Simulation summary

Cs1 O4 Os1 Rb2 [I-4m2], Ru(Os) center, site fraction 1/4 by MACE-MPA-0 (machine-learned potential) → substitutional energy 0.81 eV